DFT results

melt-quenched amorphous Ge0.44Si0.23Se0.33 by r²SCAN+rVV10 (remark: a learned potential made the glass) -> mean Born effective charge (BEC) on germanium atoms 0.68 e, mean Born effective charge (BEC) on selenium atoms -1.81 e, mean Born effective charge (BEC) on silicon atoms 1.29 e
melt-quenched amorphous Si0.71P0.29O2.145 by r²SCAN+rVV10 (remark: a learned potential made the glass) -> mean Born effective charge (BEC) on oxygen atoms -1.55 e, mean Born effective charge (BEC) on phosphorus atoms 3.40 e, mean Born effective charge (BEC) on silicon atoms 3.32 e
amorphous Zr57Al27Y16 oxynitride with 10% N by r²SCAN+rVV10 (remark: a learned potential made the glass) -> mean Born effective charge (BEC) on aluminum atoms 2.95 e, mean Born effective charge (BEC) on nitrogen atoms -3.01 e, mean Born effective charge (BEC) on oxygen atoms -2.44 e, mean Born effective charge (BEC) on yttrium atoms 3.96 e, mean Born effective charge (BEC) on zirconium atoms 4.94 e
amorphous As5Te50S45 by r²SCAN+rVV10 (remark: a learned potential made the glass) -> mean Born effective charge (BEC) on arsenic atoms 2.07 e, mean Born effective charge (BEC) on sulfur atoms -1.21 e, mean Born effective charge (BEC) on tellurium atoms 0.88 e
amorphous Ta90Si10 oxide by r²SCAN+rVV10 (remark: a learned potential made the glass) -> mean Born effective charge (BEC) on oxygen atoms -2.43 e, mean Born effective charge (BEC) on silicon atoms 4.17 e, mean Born effective charge (BEC) on tantalum atoms 6.15 e
melt-quenched amorphous Ge0.45Te0.16Se0.39 by r²SCAN+rVV10 (remark: a learned potential made the glass) -> mean Born effective charge (BEC) on germanium atoms 2.18 e, mean Born effective charge (BEC) on selenium atoms -1.99 e, mean Born effective charge (BEC) on tellurium atoms -1.42 e
amorphous Si79Sr16Mg5 oxynitride with 54% N by r²SCAN+rVV10 (remark: a learned potential made the glass) -> mean Born effective charge (BEC) on magnesium atoms 2.03 e, mean Born effective charge (BEC) on nitrogen atoms -2.24 e, mean Born effective charge (BEC) on oxygen atoms -1.91 e, mean Born effective charge (BEC) on silicon atoms 3.10 e, mean Born effective charge (BEC) on strontium atoms 2.49 e
amorphous Si33Se67 by r²SCAN+rVV10 (remark: a learned potential made the glass) -> mean Born effective charge (BEC) on selenium atoms -1.05 e, mean Born effective charge (BEC) on silicon atoms 2.13 e
melt-quenched amorphous Ge0.08Si0.36Se0.56 by r²SCAN+rVV10 (remark: a learned potential made the glass) -> mean Born effective charge (BEC) on germanium atoms 1.19 e, mean Born effective charge (BEC) on selenium atoms -1.28 e, mean Born effective charge (BEC) on silicon atoms 1.73 e
melt-quenched amorphous Al0.45B0.27Si0.23Ba0.05O1.59 by r²SCAN+rVV10 (remark: a learned potential made the glass; the cells have voids) -> mean Born effective charge (BEC) on aluminum atoms 2.71 e, mean Born effective charge (BEC) on boron atoms 2.12 e, mean Born effective charge (BEC) on barium atoms 2.62 e, mean Born effective charge (BEC) on oxygen atoms -1.66 e, mean Born effective charge (BEC) on silicon atoms 3.10 e
melt-quenched amorphous B0.42Zn0.4Si0.18O1.39 by r²SCAN+rVV10 (remark: a learned potential made the glass) -> mean Born effective charge (BEC) on boron atoms 2.29 e, mean Born effective charge (BEC) on oxygen atoms -1.71 e, mean Born effective charge (BEC) on silicon atoms 3.23 e, mean Born effective charge (BEC) on zinc atoms 2.10 e
melt-quenched amorphous Si0.61Mg0.39O1.61 by r²SCAN+rVV10 (remark: a learned potential made the glass) -> mean Born effective charge (BEC) on magnesium atoms 2.02 e, mean Born effective charge (BEC) on oxygen atoms -1.67 e, mean Born effective charge (BEC) on silicon atoms 3.11 e
melt-quenched amorphous SiBaOxNy (Si:Ba = 69:31, O:N = 50:50) by r²SCAN+rVV10 (remark: a learned potential made the glass) -> mean Born effective charge (BEC) on barium atoms 2.67 e, mean Born effective charge (BEC) on nitrogen atoms -2.30 e, mean Born effective charge (BEC) on oxygen atoms -2.00 e, mean Born effective charge (BEC) on silicon atoms 3.01 e
melt-quenched amorphous Si0.46B0.3P0.24O1.97 by r²SCAN+rVV10 (remark: a learned potential made the glass) -> mean Born effective charge (BEC) on boron atoms 2.36 e, mean Born effective charge (BEC) on oxygen atoms -1.55 e, mean Born effective charge (BEC) on phosphorus atoms 3.42 e, mean Born effective charge (BEC) on silicon atoms 3.29 e
melt-quenched amorphous Si0.17Se0.83 by r²SCAN+rVV10 (remark: a learned potential made the glass) -> mean Born effective charge (BEC) on selenium atoms -0.46 e, mean Born effective charge (BEC) on silicon atoms 2.26 e
melt-quenched amorphous Ta0.82Si0.18O2.41 by r²SCAN+rVV10 (remark: a learned potential made the glass) -> mean Born effective charge (BEC) on oxygen atoms -2.36 e, mean Born effective charge (BEC) on silicon atoms 4.12 e, mean Born effective charge (BEC) on tantalum atoms 6.01 e
melt-quenched amorphous SiCaBOxNy (Si:Ca:B = 72:17:11, O:N = 41:59) by r²SCAN+rVV10 (remark: a learned potential made the glass) -> mean Born effective charge (BEC) on boron atoms 1.94 e, mean Born effective charge (BEC) on calcium atoms 2.44 e, mean Born effective charge (BEC) on nitrogen atoms -2.24 e, mean Born effective charge (BEC) on oxygen atoms -1.92 e, mean Born effective charge (BEC) on silicon atoms 3.15 e
amorphous In64Ga36 oxide by r²SCAN+rVV10 (remark: a learned potential made the glass) -> mean Born effective charge (BEC) on gallium atoms 2.97 e, mean Born effective charge (BEC) on indium atoms 3.26 e, mean Born effective charge (BEC) on oxygen atoms -2.10 e
melt-quenched amorphous Zn0.79Ga0.13In0.08O1.1 by r²SCAN+rVV10 (remark: a learned potential made the glass) -> mean Born effective charge (BEC) on gallium atoms 2.84 e, mean Born effective charge (BEC) on indium atoms 3.09 e, mean Born effective charge (BEC) on oxygen atoms -2.05 e, mean Born effective charge (BEC) on zinc atoms 2.09 e
melt-quenched amorphous La0.6Ga0.4O1.5 by r²SCAN+rVV10 (remark: a learned potential made the glass) -> mean Born effective charge (BEC) on gallium atoms 2.76 e, mean Born effective charge (BEC) on lanthanum atoms 4.06 e, mean Born effective charge (BEC) on oxygen atoms -2.36 e
melt-quenched amorphous HfAlOxNy (Hf:Al = 80:20, O:N = 52:48) by r²SCAN+rVV10 (remark: a learned potential made the glass) -> mean Born effective charge (BEC) on aluminum atoms 2.92 e, mean Born effective charge (BEC) on hafnium atoms 4.82 e, mean Born effective charge (BEC) on nitrogen atoms -3.19 e, mean Born effective charge (BEC) on oxygen atoms -2.63 e
amorphous Zr39Hf35Ti17La9 oxide by r²SCAN+rVV10 (remark: a learned potential made the glass) -> mean Born effective charge (BEC) on hafnium atoms 5.09 e, mean Born effective charge (BEC) on lanthanum atoms 4.38 e, mean Born effective charge (BEC) on oxygen atoms -2.55 e, mean Born effective charge (BEC) on titanium atoms 4.68 e, mean Born effective charge (BEC) on zirconium atoms 5.17 e
amorphous Ta2O5 by r²SCAN+rVV10 (remark: a learned potential made the glass) -> mean Born effective charge (BEC) on oxygen atoms -2.54 e, mean Born effective charge (BEC) on tantalum atoms 6.35 e
melt-quenched amorphous Si0.71P0.18Y0.11O2.035 by r²SCAN+rVV10 (remark: a learned potential made the glass) -> mean Born effective charge (BEC) on oxygen atoms -1.65 e, mean Born effective charge (BEC) on phosphorus atoms 3.54 e, mean Born effective charge (BEC) on silicon atoms 3.28 e, mean Born effective charge (BEC) on yttrium atoms 3.53 e
melt-quenched amorphous Si0.25Sb0.15Se0.6 by r²SCAN+rVV10 (remark: a learned potential made the glass) -> mean Born effective charge (BEC) on antimony atoms 1.48 e, mean Born effective charge (BEC) on selenium atoms -1.31 e, mean Born effective charge (BEC) on silicon atoms 2.30 e
melt-quenched amorphous La0.47Hf0.3Al0.23O1.65 by r²SCAN+rVV10 (remark: a learned potential made the glass) -> mean Born effective charge (BEC) on aluminum atoms 2.77 e, mean Born effective charge (BEC) on hafnium atoms 4.69 e, mean Born effective charge (BEC) on lanthanum atoms 4.12 e, mean Born effective charge (BEC) on oxygen atoms -2.41 e
melt-quenched amorphous In0.89Si0.11O1.555 by r²SCAN+rVV10 (remark: a learned potential made the glass) -> mean Born effective charge (BEC) on indium atoms 3.25 e, mean Born effective charge (BEC) on oxygen atoms -2.10 e, mean Born effective charge (BEC) on silicon atoms 3.24 e
amorphous As25Sn7Se68 by r²SCAN+rVV10 (remark: a learned potential made the glass) -> mean Born effective charge (BEC) on arsenic atoms 1.72 e, mean Born effective charge (BEC) on selenium atoms -0.94 e, mean Born effective charge (BEC) on tin atoms 3.03 e
melt-quenched amorphous Zr0.77Nb0.23O2.115 by r²SCAN+rVV10 (remark: a learned potential made the glass) -> mean Born effective charge (BEC) on niobium atoms 5.93 e, mean Born effective charge (BEC) on oxygen atoms -2.58 e, mean Born effective charge (BEC) on zirconium atoms 5.30 e
melt-quenched amorphous Si0.1Al0.07Te0.83O1.965 by r²SCAN+rVV10 (remark: a learned potential made the glass) -> mean Born effective charge (BEC) on aluminum atoms 3.16 e, mean Born effective charge (BEC) on oxygen atoms -2.14 e, mean Born effective charge (BEC) on silicon atoms 3.78 e, mean Born effective charge (BEC) on tellurium atoms 4.34 e
amorphous N55Si45 at 2.443 g/cm³ by r²SCAN+rVV10 (remark: a learned potential made the glass) -> mean Born effective charge (BEC) on nitrogen atoms -2.43 e, mean Born effective charge (BEC) on silicon atoms 2.98 e
melt-quenched amorphous BSiAlOxNy (B:Si:Al = 64:19:17, O:N = 50:50) by r²SCAN+rVV10 (remark: a learned potential made the glass) -> mean Born effective charge (BEC) on aluminum atoms 2.78 e, mean Born effective charge (BEC) on boron atoms 2.10 e, mean Born effective charge (BEC) on nitrogen atoms -2.05 e, mean Born effective charge (BEC) on oxygen atoms -1.76 e, mean Born effective charge (BEC) on silicon atoms 3.28 e